Relaxed structures from a DFT study of B substituting for Si at the coincidence interface of tetragonal MoSi2(110) with two sheets of graphene

They can include metastable forms and reference structures, such as a clean host or a free molecule. Learned potentials proposed many of the starting structures, and made any amorphous part.

A periodic cell (BMo27Si53), relaxed in r2SCAN+rVV10:
81
Lattice="9.5909 0 0 0 9.5909 0 4.7955 4.7955 11.7096" pbc="T T T"
Si 1.541 1.526 1.294
Si 8.051 1.526 1.294
Si 4.796 1.582 1.259
Si 1.598 4.781 1.259
Si 4.796 4.781 1.261
Si 7.995 4.781 1.259
Si 1.541 8.036 1.294
Si 4.796 7.979 1.259
Si 8.051 8.036 1.294
Si 3.188 3.172 2.582
Si 6.404 3.172 2.582
Si 9.592 3.176 2.584
Si 3.188 6.388 2.583
Si 6.404 6.388 2.583
Si 9.592 6.385 2.584
Si 3.192 9.576 2.584
Si 6.401 9.576 2.584
B 9.592 9.576 2.722
Mo 1.598 4.78 3.874
Mo 4.796 4.78 3.871
Mo 7.995 4.78 3.874
Mo 1.585 7.991 3.861
Mo 4.796 7.979 3.874
Mo 8.007 7.991 3.861
Mo 1.585 11.16 3.861
Mo 4.796 11.173 3.874
Mo 8.007 11.16 3.861
Si 9.592 9.576 5.105
Si 3.191 3.176 5.156
Si 6.401 3.176 5.156
Si 9.592 3.176 5.155
Si 3.191 6.385 5.156
Si 6.401 6.385 5.156
Si 9.592 6.384 5.155
Si 3.192 9.576 5.155
Si 6.4 9.576 5.155
Si 4.796 4.78 6.486
Si 7.994 4.78 6.488
Si 11.19 4.78 6.488
Si 4.796 7.977 6.488
Si 8 7.984 6.483
Si 11.183 7.984 6.483
Si 4.796 11.174 6.488
Si 8 11.167 6.483
Si 11.183 11.167 6.483
Mo 3.197 6.38 7.775
Mo 6.396 6.38 7.775
Mo 9.592 6.379 7.776
Mo 3.197 9.576 7.776
Mo 6.395 9.576 7.776
Mo 9.592 9.576 7.781
Mo 3.197 12.772 7.775
Mo 6.396 12.772 7.775
Mo 9.592 12.772 7.776
Si 4.796 4.781 9.069
Si 7.991 4.781 9.066
Si 11.192 4.781 9.066
Si 4.796 7.976 9.066
Si 7.993 7.978 9.067
Si 11.19 7.978 9.067
Si 4.796 11.176 9.066
Si 7.993 11.174 9.067
Si 11.19 11.174 9.066
Si 6.396 6.38 10.403
Si 9.592 6.378 10.399
Si 12.788 6.38 10.403
Si 6.394 9.576 10.399
Si 9.592 9.576 10.404
Si 12.789 9.576 10.399
Si 6.396 12.772 10.403
Si 9.592 12.773 10.399
Si 12.788 12.772 10.403
Mo 4.796 4.781 11.673
Mo 4.796 7.975 11.683
Mo 7.99 7.974 11.684
Mo 11.194 7.974 11.684
Mo 4.796 11.177 11.683
Mo 7.989 11.178 11.684
Mo 11.194 11.178 11.684
Mo 7.991 14.372 11.683
Mo 11.193 14.371 11.683

A periodic cell (BC52Mo24Si47), relaxed in r2SCAN+rVV10 with the first 38 atoms held:
124
Lattice="9.0194 0 0 4.4882 7.8234 0 0.1431 -0.2157 21.3268" pbc="T T T"
C 0.229 -0.022 15.705
C 7.858 0.377 15.692
C 2.656 0.578 15.69
C 1.267 0.98 15.689
C 5.082 1.182 15.696
C 3.694 1.58 15.695
C 7.508 1.781 15.691
C 6.119 2.185 15.692
C 9.935 2.381 15.688
C 8.547 2.784 15.687
C 3.344 2.985 15.715
C 10.973 3.387 15.701
C 5.771 3.59 15.687
C 4.384 3.991 15.701
C 8.198 4.189 15.678
C 6.811 4.592 15.677
C 10.623 4.79 15.678
C 9.237 5.19 15.684
C 4.03 5.392 15.701
C 11.661 5.792 15.689
C 6.461 5.994 15.694
C 5.07 6.396 15.718
C 8.884 6.595 15.711
C 7.495 6.999 15.694
C 11.312 7.197 15.695
C 9.923 7.601 15.713
Si 2.821 0.325 19.046
Si 11.767 5.507 19.044
Si 7.336 0.313 19.058
Si 5.017 1.593 19.059
Si 9.534 1.587 19.059
Mo 2.789 2.919 19.106
Mo 7.305 2.905 19.115
Si 5.071 4.234 19.056
Si 9.578 4.234 19.067
Si 7.263 5.503 19.064
Mo 5.035 6.819 19.105
Mo 9.533 6.828 19.109
Si 2.662 0.525 2.243
Si 7.168 0.525 2.236
Si 4.9 1.821 2.242
Si 9.406 1.819 2.233
Mo 2.646 3.127 2.227
Mo 7.154 3.126 2.228
Si 4.905 4.432 2.236
Si 9.413 4.435 2.231
Si 7.141 5.73 2.233
Si 11.653 5.732 2.231
Mo 4.891 7.039 2.225
Mo 9.399 7.039 2.227
Mo 3.787 1.175 4.5
Mo 8.288 1.169 4.481
Si 1.53 2.478 4.488
Si 3.769 3.77 4.49
Si 8.27 3.772 4.477
Mo 6.021 5.084 4.482
Mo 10.532 5.082 4.483
Si 3.77 6.39 4.489
Si 8.283 6.393 4.489
Si 6.01 7.687 4.49
Si 10.517 7.692 4.49
Si 6.01 2.463 4.552
Si 2.699 0.543 6.744
Mo 2.668 3.112 6.722
Mo 7.178 3.139 6.705
Mo 4.882 7.036 6.723
Mo 9.4 7.061 6.723
Si 7.123 0.572 6.753
B 4.734 1.723 6.825
Si 9.399 1.805 6.756
Si 4.922 4.369 6.752
Si 9.418 4.436 6.759
Si 7.124 5.729 6.756
Si 11.644 5.725 6.755
Si 5.97 2.436 8.763
Mo 3.788 1.165 8.881
Mo 8.27 1.183 8.926
Mo 6.008 5.064 8.925
Mo 10.531 5.077 8.925
Si 1.547 2.489 8.966
Si 3.733 3.768 8.958
Si 8.235 3.759 8.98
Si 8.299 6.392 8.965
Si 12.803 6.402 8.966
Si 5.975 7.667 8.951
Si 10.505 7.657 8.96
C 0.224 -0.112 12.346
C 4.038 0.09 12.349
C 2.649 0.493 12.348
C 6.465 0.69 12.347
C 5.077 1.092 12.35
C 8.894 1.293 12.324
C 7.502 1.695 12.332
C 9.933 2.299 12.34
C 5.767 3.498 12.345
C 9.579 3.7 12.339
C 2.99 4.303 12.347
C 10.619 4.704 12.327
C 5.415 4.903 12.322
C 4.025 5.307 12.345
C 7.842 5.506 12.348
C 6.453 5.909 12.327
C 10.266 6.109 12.341
C 6.1 7.313 12.345
C 2.301 1.899 12.353
C 4.728 2.497 12.355
C 3.341 2.9 12.36
C 7.154 3.099 12.352
C 8.191 4.101 12.35
C 8.877 6.508 12.353
C 12.693 6.709 12.352
C 11.305 7.111 12.354
Mo 3.92 0.958 21.313
Mo 8.432 0.953 21.312
Si 1.679 2.268 21.277
Si 6.188 2.267 21.281
Si 3.9 3.555 21.278
Si 8.408 3.553 21.285
Mo 6.165 4.867 21.313
Mo 10.676 4.868 21.312
Si 3.923 6.18 21.276
Si 8.431 6.182 21.279
Si 6.145 7.467 21.278
Si 10.652 7.467 21.278

A periodic cell (BC52Mo24Si47), relaxed in r2SCAN+rVV10 with the first 38 atoms held:
124
Lattice="9.0194 0 0 4.4882 7.8234 0 0.1431 -0.2157 21.3268" pbc="T T T"
C 0.229 -0.022 15.705
C 7.858 0.377 15.692
C 2.656 0.578 15.69
C 1.267 0.98 15.689
C 5.082 1.182 15.696
C 3.694 1.58 15.695
C 7.508 1.781 15.691
C 6.119 2.185 15.692
C 9.935 2.381 15.688
C 8.547 2.784 15.687
C 3.344 2.985 15.715
C 10.973 3.387 15.701
C 5.771 3.59 15.687
C 4.384 3.991 15.701
C 8.198 4.189 15.678
C 6.811 4.592 15.677
C 10.623 4.79 15.678
C 9.237 5.19 15.684
C 4.03 5.392 15.701
C 11.661 5.792 15.689
C 6.461 5.994 15.694
C 5.07 6.396 15.718
C 8.884 6.595 15.711
C 7.495 6.999 15.694
C 11.312 7.197 15.695
C 9.923 7.601 15.713
Si 2.821 0.325 19.046
Si 11.767 5.507 19.044
Si 7.336 0.313 19.058
Si 5.017 1.593 19.059
Si 9.534 1.587 19.059
Mo 2.789 2.919 19.106
Mo 7.305 2.905 19.115
Si 5.071 4.234 19.056
Si 9.578 4.234 19.067
Si 7.263 5.503 19.064
Mo 5.035 6.819 19.105
Mo 9.533 6.828 19.109
Si 2.66 0.525 2.232
Si 7.169 0.523 2.23
Si 4.896 1.824 2.235
Si 9.409 1.82 2.23
Mo 2.648 3.13 2.228
Mo 7.156 3.128 2.227
Si 4.902 4.434 2.243
Si 9.415 4.436 2.233
Si 7.139 5.73 2.244
Si 11.654 5.729 2.236
Mo 4.891 7.04 2.227
Mo 9.399 7.04 2.224
Mo 3.781 1.171 4.48
Mo 8.29 1.173 4.482
Si 1.533 2.483 4.475
Si 6.034 2.484 4.49
Si 8.273 3.776 4.488
Mo 6.015 5.08 4.501
Mo 10.534 5.086 4.481
Si 3.773 6.387 4.49
Si 8.28 6.391 4.49
Si 6.008 7.686 4.487
Si 10.521 7.688 4.488
Si 3.792 3.792 4.551
Si 4.88 1.885 6.75
Mo 2.626 3.115 6.703
Mo 7.136 3.141 6.722
Si 7.103 5.709 6.744
Mo 4.89 7.018 6.724
Mo 9.409 7.042 6.72
Si 2.679 0.524 6.754
Si 7.18 0.53 6.752
Si 9.404 1.82 6.757
B 5.068 4.535 6.823
Si 9.424 4.451 6.757
Si 11.701 5.683 6.754
Si 3.833 3.819 8.763
Mo 3.79 1.185 8.919
Mo 8.295 1.183 8.923
Mo 6.013 5.085 8.883
Mo 10.556 5.076 8.928
Si 8.314 6.403 8.949
Si 1.565 2.503 8.969
Si 6.069 2.486 8.953
Si 8.254 3.772 8.976
Si 12.81 6.422 8.974
Si 5.992 7.678 8.964
Si 10.51 7.676 8.951
C 8.888 1.286 12.331
C 7.497 1.687 12.342
C 9.927 2.291 12.342
C 9.574 3.692 12.337
C 2.985 4.295 12.34
C 10.614 4.696 12.319
C 5.409 4.896 12.329
C 4.02 5.298 12.344
C 7.837 5.498 12.349
C 6.448 5.901 12.333
C 10.261 6.102 12.336
C 6.095 7.306 12.349
C 0.219 -0.12 12.351
C 4.033 0.081 12.351
C 2.644 0.485 12.351
C 6.46 0.681 12.354
C 5.072 1.084 12.353
C 2.296 1.891 12.353
C 4.723 2.489 12.357
C 3.335 2.892 12.357
C 7.148 3.091 12.361
C 5.762 3.49 12.353
C 8.186 4.093 12.353
C 8.871 6.501 12.353
C 12.689 6.701 12.354
C 11.3 7.103 12.355
Mo 3.92 0.958 21.31
Mo 8.433 0.954 21.312
Si 1.681 2.271 21.281
Si 6.189 2.268 21.28
Si 3.901 3.557 21.279
Si 8.409 3.555 21.28
Mo 6.165 4.868 21.316
Mo 10.676 4.869 21.311
Si 3.923 6.18 21.276
Si 8.43 6.182 21.281
Si 6.144 7.466 21.275
Si 10.652 7.466 21.277

A periodic cell (BC52Mo24Si47), relaxed in r2SCAN+rVV10 with the first 38 atoms held:
124
Lattice="9.0194 0 0 4.4882 7.8234 0 0.1431 -0.2157 21.3268" pbc="T T T"
C 0.229 -0.022 15.705
C 7.858 0.377 15.692
C 2.656 0.578 15.69
C 1.267 0.98 15.689
C 5.082 1.182 15.696
C 3.694 1.58 15.695
C 7.508 1.781 15.691
C 6.119 2.185 15.692
C 9.935 2.381 15.688
C 8.547 2.784 15.687
C 3.344 2.985 15.715
C 10.973 3.387 15.701
C 5.771 3.59 15.687
C 4.384 3.991 15.701
C 8.198 4.189 15.678
C 6.811 4.592 15.677
C 10.623 4.79 15.678
C 9.237 5.19 15.684
C 4.03 5.392 15.701
C 11.661 5.792 15.689
C 6.461 5.994 15.694
C 5.07 6.396 15.718
C 8.884 6.595 15.711
C 7.495 6.999 15.694
C 11.312 7.197 15.695
C 9.923 7.601 15.713
Si 2.821 0.325 19.046
Si 11.767 5.507 19.044
Si 7.336 0.313 19.058
Si 5.017 1.593 19.059
Si 9.534 1.587 19.059
Mo 2.789 2.919 19.106
Mo 7.305 2.905 19.115
Si 5.071 4.234 19.056
Si 9.578 4.234 19.067
Si 7.263 5.503 19.064
Mo 5.035 6.819 19.105
Mo 9.533 6.828 19.109
Si 2.657 0.522 2.243
Si 7.171 0.523 2.233
Si 4.894 1.818 2.243
Si 9.41 1.816 2.236
Mo 2.646 3.128 2.228
Mo 7.156 3.126 2.226
Si 4.905 4.436 2.233
Si 9.413 4.434 2.232
Si 7.141 5.734 2.237
Si 11.653 5.731 2.231
Mo 4.893 7.04 2.228
Mo 9.4 7.039 2.227
Mo 3.772 1.166 4.5
Mo 8.289 1.173 4.481
Si 1.53 2.473 4.49
Si 6.036 2.478 4.49
Si 3.764 3.772 4.488
Si 8.277 3.775 4.489
Mo 6.026 5.082 4.482
Mo 10.535 5.082 4.484
Si 3.777 6.394 4.477
Si 8.278 6.394 4.491
Si 10.517 7.686 4.488
Si 6.037 7.702 4.552
Si 4.86 1.795 6.743
Mo 2.648 3.101 6.723
Mo 7.165 3.131 6.722
Mo 4.869 7.028 6.706
Mo 9.381 7.049 6.723
Si 7.18 0.538 6.756
B 2.825 0.612 6.828
Si 9.457 1.771 6.753
Si 4.921 4.436 6.755
Si 9.424 4.439 6.755
Si 11.649 5.727 6.759
Si 7.123 5.797 6.753
Si 6.077 7.726 8.77
Mo 3.781 1.159 8.882
Mo 8.312 1.173 8.926
Si 6.071 2.496 8.944
Mo 6.022 5.105 8.925
Mo 10.541 5.081 8.925
Si 1.55 2.505 8.964
Si 3.749 3.762 8.961
Si 8.257 3.77 8.966
Si 3.805 6.416 8.979
Si 8.314 6.385 8.962
Si 10.507 7.672 8.964
C 0.186 -0.124 12.338
C 3.999 0.077 12.346
C 2.61 0.481 12.343
C 8.855 1.281 12.321
C 7.463 1.683 12.338
C 9.894 2.287 12.338
C 9.54 3.688 12.34
C 2.952 4.291 12.349
C 10.58 4.692 12.328
C 5.375 4.891 12.325
C 3.986 5.295 12.348
C 7.804 5.494 12.344
C 6.414 5.897 12.321
C 10.227 6.097 12.341
C 12.655 6.697 12.35
C 6.061 7.302 12.336
C 6.426 0.678 12.353
C 5.038 1.08 12.354
C 2.262 1.887 12.351
C 4.689 2.485 12.363
C 3.302 2.888 12.364
C 7.115 3.087 12.361
C 5.728 3.486 12.355
C 8.152 4.088 12.353
C 8.838 6.496 12.351
C 11.266 7.099 12.354
Mo 3.92 0.958 21.313
Mo 8.432 0.954 21.312
Si 1.679 2.268 21.278
Si 6.188 2.267 21.281
Si 3.9 3.555 21.277
Si 8.409 3.554 21.281
Mo 6.166 4.867 21.314
Mo 10.677 4.868 21.312
Si 3.924 6.181 21.279
Si 8.431 6.182 21.28
Si 6.145 7.466 21.277
Si 10.652 7.467 21.277

A periodic cell (BC52Mo24Si47), relaxed in r2SCAN+rVV10 with the first 38 atoms held:
124
Lattice="9.0194 0 0 4.4882 7.8234 0 0.1431 -0.2157 21.3268" pbc="T T T"
C 0.229 -0.022 15.705
C 7.858 0.377 15.692
C 2.656 0.578 15.69
C 1.267 0.98 15.689
C 5.082 1.182 15.696
C 3.694 1.58 15.695
C 7.508 1.781 15.691
C 6.119 2.185 15.692
C 9.935 2.381 15.688
C 8.547 2.784 15.687
C 3.344 2.985 15.715
C 10.973 3.387 15.701
C 5.771 3.59 15.687
C 4.384 3.991 15.701
C 8.198 4.189 15.678
C 6.811 4.592 15.677
C 10.623 4.79 15.678
C 9.237 5.19 15.684
C 4.03 5.392 15.701
C 11.661 5.792 15.689
C 6.461 5.994 15.694
C 5.07 6.396 15.718
C 8.884 6.595 15.711
C 7.495 6.999 15.694
C 11.312 7.197 15.695
C 9.923 7.601 15.713
Si 2.821 0.325 19.046
Si 11.767 5.507 19.044
Si 7.336 0.313 19.058
Si 5.017 1.593 19.059
Si 9.534 1.587 19.059
Mo 2.789 2.919 19.106
Mo 7.305 2.905 19.115
Si 5.071 4.234 19.056
Si 9.578 4.234 19.067
Si 7.263 5.503 19.064
Mo 5.035 6.819 19.105
Mo 9.533 6.828 19.109
Si 2.658 0.524 2.232
Si 7.165 0.522 2.242
Si 4.897 1.817 2.235
Si 9.402 1.817 2.243
Mo 2.643 3.127 2.225
Mo 7.154 3.127 2.228
Si 4.9 4.434 2.231
Si 9.413 4.436 2.233
Si 7.14 5.731 2.231
Si 11.648 5.734 2.236
Mo 4.888 7.038 2.228
Mo 9.4 7.041 2.227
Mo 3.776 1.173 4.481
Mo 8.278 1.167 4.5
Si 1.523 2.478 4.49
Si 6.036 2.473 4.49
Si 3.763 3.775 4.488
Si 8.271 3.772 4.488
Mo 6.021 5.083 4.484
Mo 10.532 5.081 4.481
Si 3.764 6.395 4.491
Si 8.283 6.393 4.476
Si 6.003 7.687 4.488
Si 10.543 7.702 4.551
Si 9.366 1.798 6.745
Mo 2.65 3.13 6.72
Mo 7.154 3.102 6.723
Mo 9.376 7.024 6.704
Mo 4.863 7.054 6.725
Si 2.666 0.536 6.755
B 7.33 0.619 6.826
Si 4.943 1.769 6.751
Si 4.908 4.441 6.752
Si 9.428 4.435 6.758
Si 7.133 5.727 6.756
Si 11.63 5.796 6.755
Si 10.589 7.722 8.768
Mo 3.801 1.157 8.92
Mo 8.282 1.176 8.887
Si 3.745 3.766 8.95
Mo 6.015 5.088 8.921
Mo 10.535 5.101 8.929
Si 1.557 2.5 8.952
Si 6.054 2.504 8.955
Si 8.249 3.769 8.976
Si 3.796 6.401 8.976
Si 8.31 6.402 8.966
Si 5.986 7.678 8.965
C 4.01 0.066 12.345
C 6.438 0.666 12.347
C 5.049 1.069 12.347
C 8.866 1.27 12.331
C 7.474 1.671 12.34
C 9.905 2.275 12.344
C 9.551 3.677 12.34
C 2.963 4.28 12.349
C 10.591 4.681 12.323
C 5.386 4.88 12.333
C 7.814 5.483 12.348
C 6.425 5.886 12.333
C 10.239 6.087 12.331
C 8.848 6.485 12.348
C 11.277 7.088 12.348
C 6.072 7.291 12.349
C 2.621 0.47 12.35
C 2.273 1.875 12.357
C 4.7 2.474 12.361
C 3.312 2.877 12.364
C 7.126 3.075 12.362
C 5.739 3.475 12.357
C 8.163 4.077 12.354
C 3.997 5.283 12.351
C 12.666 6.686 12.352
C 4.684 7.689 12.35
Mo 3.919 0.958 21.311
Mo 8.431 0.954 21.314
Si 1.677 2.268 21.279
Si 6.188 2.267 21.28
Si 3.898 3.556 21.277
Si 8.409 3.554 21.281
Mo 6.165 4.867 21.314
Mo 10.675 4.868 21.312
Si 3.921 6.18 21.276
Si 8.432 6.183 21.283
Si 6.142 7.466 21.276
Si 10.652 7.467 21.279

A periodic cell (BC52Mo24Si47), relaxed in r2SCAN+rVV10 with the first 38 atoms held:
124
Lattice="9.0194 0 0 4.4882 7.8234 0 0.1431 -0.2157 21.3268" pbc="T T T"
C 0.229 -0.022 15.705
C 7.858 0.377 15.692
C 2.656 0.578 15.69
C 1.267 0.98 15.689
C 5.082 1.182 15.696
C 3.694 1.58 15.695
C 7.508 1.781 15.691
C 6.119 2.185 15.692
C 9.935 2.381 15.688
C 8.547 2.784 15.687
C 3.344 2.985 15.715
C 10.973 3.387 15.701
C 5.771 3.59 15.687
C 4.384 3.991 15.701
C 8.198 4.189 15.678
C 6.811 4.592 15.677
C 10.623 4.79 15.678
C 9.237 5.19 15.684
C 4.03 5.392 15.701
C 11.661 5.792 15.689
C 6.461 5.994 15.694
C 5.07 6.396 15.718
C 8.884 6.595 15.711
C 7.495 6.999 15.694
C 11.312 7.197 15.695
C 9.923 7.601 15.713
Si 2.821 0.325 19.046
Si 11.767 5.507 19.044
Si 7.336 0.313 19.058
Si 5.017 1.593 19.059
Si 9.534 1.587 19.059
Mo 2.789 2.919 19.106
Mo 7.305 2.905 19.115
Si 5.071 4.234 19.056
Si 9.578 4.234 19.067
Si 7.263 5.503 19.064
Mo 5.035 6.819 19.105
Mo 9.533 6.828 19.109
Si 2.659 0.522 2.229
Si 7.171 0.519 2.235
Si 4.899 1.82 2.23
Si 9.407 1.817 2.232
Mo 2.646 3.126 2.227
Mo 7.157 3.127 2.225
Si 4.902 4.437 2.236
Si 9.417 4.436 2.244
Si 7.141 5.73 2.233
Si 11.655 5.732 2.243
Mo 4.888 7.036 2.228
Mo 9.399 7.039 2.226
Mo 3.779 1.169 4.482
Mo 8.287 1.171 4.48
Si 1.529 2.48 4.487
Si 6.036 2.477 4.488
Si 3.764 3.779 4.489
Si 8.277 3.775 4.49
Mo 6.023 5.08 4.481
Mo 10.541 5.085 4.499
Si 8.285 6.389 4.488
Si 6.004 7.683 4.476
Si 10.524 7.681 4.49
Si 3.744 6.374 4.552
Mo 2.647 3.148 6.72
Mo 7.15 3.122 6.721
Si 9.455 4.456 6.745
Mo 9.423 7.022 6.722
Mo 4.91 7.051 6.705
Si 2.666 0.522 6.755
Si 7.19 0.456 6.752
Si 4.89 1.811 6.75
Si 9.392 1.819 6.755
Si 4.853 4.485 6.751
B 11.493 5.633 6.826
Si 7.133 5.713 6.755
Si 12.73 6.358 8.788
Mo 3.78 1.156 8.917
Mo 8.288 1.16 8.924
Si 6.054 2.485 8.946
Mo 5.996 5.087 8.923
Mo 10.544 5.081 8.884
Si 1.548 2.492 8.965
Si 3.745 3.746 8.958
Si 8.242 3.76 8.961
Si 8.303 6.386 8.964
Si 5.974 7.663 8.967
Si 10.496 7.675 8.959
C 0.241 -0.061 12.346
C 8.911 1.344 12.33
C 7.52 1.746 12.346
C 9.95 2.349 12.345
C 9.596 3.751 12.342
C 3.007 4.353 12.348
C 10.636 4.755 12.33
C 5.432 4.955 12.324
C 4.042 5.358 12.344
C 6.471 5.96 12.332
C 10.284 6.16 12.345
C 6.117 7.364 12.347
C 4.056 0.14 12.354
C 2.666 0.543 12.352
C 6.483 0.741 12.358
C 5.094 1.143 12.36
C 2.318 1.949 12.358
C 4.745 2.548 12.367
C 3.358 2.951 12.366
C 7.171 3.15 12.364
C 5.784 3.549 12.355
C 8.208 4.151 12.356
C 7.859 5.557 12.352
C 8.894 6.559 12.358
C 12.71 6.76 12.352
C 11.322 7.162 12.357
Mo 3.92 0.957 21.311
Mo 8.432 0.954 21.312
Si 1.679 2.269 21.277
Si 6.189 2.267 21.279
Si 3.9 3.556 21.278
Si 8.411 3.554 21.283
Mo 6.166 4.866 21.313
Mo 10.676 4.868 21.314
Si 3.922 6.179 21.277
Si 8.431 6.181 21.279
Si 6.142 7.465 21.279
Si 10.653 7.465 21.278

A periodic cell (BC52Mo24Si47), relaxed in r2SCAN+rVV10 with the first 38 atoms held:
124
Lattice="9.0194 0 0 4.4882 7.8234 0 0.1431 -0.2157 21.3268" pbc="T T T"
C 0.229 -0.022 15.705
C 7.858 0.377 15.692
C 2.656 0.578 15.69
C 1.267 0.98 15.689
C 5.082 1.182 15.696
C 3.694 1.58 15.695
C 7.508 1.781 15.691
C 6.119 2.185 15.692
C 9.935 2.381 15.688
C 8.547 2.784 15.687
C 3.344 2.985 15.715
C 10.973 3.387 15.701
C 5.771 3.59 15.687
C 4.384 3.991 15.701
C 8.198 4.189 15.678
C 6.811 4.592 15.677
C 10.623 4.79 15.678
C 9.237 5.19 15.684
C 4.03 5.392 15.701
C 11.661 5.792 15.689
C 6.461 5.994 15.694
C 5.07 6.396 15.718
C 8.884 6.595 15.711
C 7.495 6.999 15.694
C 11.312 7.197 15.695
C 9.923 7.601 15.713
Si 2.821 0.325 19.046
Si 11.767 5.507 19.044
Si 7.336 0.313 19.058
Si 5.017 1.593 19.059
Si 9.534 1.587 19.059
Mo 2.789 2.919 19.106
Mo 7.305 2.905 19.115
Si 5.071 4.234 19.056
Si 9.578 4.234 19.067
Si 7.263 5.503 19.064
Mo 5.035 6.819 19.105
Mo 9.533 6.828 19.109
Si 2.657 0.522 2.23
Si 7.17 0.523 2.232
Si 4.897 1.819 2.229
Si 9.405 1.821 2.235
Mo 2.646 3.126 2.227
Mo 7.157 3.127 2.228
Si 4.904 4.434 2.232
Si 9.411 4.433 2.243
Si 7.143 5.727 2.236
Si 11.648 5.729 2.243
Mo 4.889 7.037 2.225
Mo 9.399 7.039 2.226
Mo 3.779 1.17 4.482
Mo 8.289 1.169 4.48
Si 1.522 2.482 4.489
Si 6.041 2.481 4.476
Si 3.761 3.773 4.487
Mo 6.022 5.084 4.481
Mo 10.525 5.077 4.499
Si 3.769 6.389 4.49
Si 8.282 6.383 4.49
Si 6.009 7.686 4.488
Si 10.516 7.682 4.487
Si 8.302 3.789 4.552
Mo 2.624 3.136 6.72
Mo 7.134 3.114 6.704
Si 11.612 5.705 6.745
Mo 4.895 7.043 6.721
Mo 9.4 7.01 6.722
Si 2.668 0.524 6.752
Si 7.186 0.522 6.755
Si 4.892 1.813 6.754
Si 9.388 1.886 6.752
Si 4.91 4.449 6.754
B 9.575 4.527 6.826
Si 7.188 5.679 6.752
Si 8.334 3.812 8.784
Mo 3.787 1.161 8.918
Mo 8.294 1.197 8.924
Mo 6.031 5.079 8.922
Mo 10.53 5.074 8.885
Si 1.56 2.485 8.963
Si 6.07 2.497 8.959
Si 3.744 3.762 8.96
Si 3.798 6.412 8.959
Si 8.301 6.402 8.962
Si 5.991 7.675 8.953
Si 10.507 7.668 8.962
C 0.219 -0.036 12.349
C 8.889 1.369 12.329
C 7.497 1.771 12.342
C 9.928 2.374 12.344
C 9.573 3.776 12.341
C 10.613 4.78 12.331
C 5.409 4.979 12.334
C 6.448 5.985 12.334
C 10.261 6.185 12.348
C 6.095 7.389 12.348
C 4.033 0.165 12.353
C 2.644 0.569 12.352
C 6.46 0.766 12.357
C 5.072 1.169 12.359
C 2.295 1.974 12.359
C 4.723 2.573 12.369
C 3.335 2.976 12.369
C 7.149 3.175 12.361
C 5.761 3.574 12.358
C 8.186 4.176 12.354
C 2.985 4.378 12.352
C 4.019 5.383 12.353
C 7.837 5.582 12.35
C 8.872 6.584 12.358
C 12.688 6.785 12.357
C 11.299 7.187 12.36
Mo 3.92 0.958 21.311
Mo 8.432 0.953 21.312
Si 1.678 2.269 21.278
Si 6.19 2.268 21.282
Si 3.899 3.556 21.277
Si 8.41 3.554 21.282
Mo 6.165 4.867 21.313
Mo 10.675 4.867 21.314
Si 3.921 6.179 21.277
Si 8.431 6.181 21.28
Si 6.143 7.465 21.276
Si 10.652 7.465 21.277
